{"formula": "As at the Σ11 (332)[1-10] symmetric tilt grain boundary in bcc Mo", "case": "one solute atom per 0.93 nm²", "xc": "RPBE", "remark": "the same calculation in r2SCAN missed its lab check", "minimum segregation energy over all sites, relative to a substitutional site in bulk Mo (negative if bound) [eV]": -0.81}